r2SCAN meta-GGA run on Ni2PrCaO6 (space group R32, #155) finished: heat of formation = -2.2 eV atom⁻¹
r2SCAN meta-GGA run on BaBNF2 (space group P321, #150) finished: heat of formation = -3.0 eV atom⁻¹
r²SCAN+rVV10 run on TcZrSc (space group P4/mmm, #123) finished: mass density = 6.62 g/cm^3, energy of cohesion = 5.80 eV atom⁻¹, DOS at the Fermi level = 0.957 per eV per atom
r²SCAN+rVV10 run on Cu2La2I (space group P-6m2, #187) finished: net magnetization = 0.0 Bohr magnetons per atom
r²SCAN+rVV10 run on CsBiS2O8 (space group P-3, #147) finished: net magnetization = 0.0 Bohr magnetons per atom
a calculation of effective masses (r²SCAN on HSE06+D3's structure, without spin-orbit coupling) run on Sb2S2ICl (space group Pmc21, #26) finished: effective hole mass m_h* along the direction of smallest mass = 1.26 m_e, hole effective mass in the heaviest direction = 2.20 m_e, vertical energy spacing from the valence band edge to the next band below = 0.34 eV, minimum energy separation to the next conduction band for states near the CBM = 0.00 eV, closest approach in energy of the top valence band to the next lower band around the VBM = 0.00 eV
r²SCAN, from the Fermi surface run on Ir4Fe (space group I4/mmm, #139) finished: average Drude plasma frequency = 5.50 eV
vdW-DF-cx run on Bi2ThTe (space group Cmcm, #63) finished: volume = 32 Å3/atom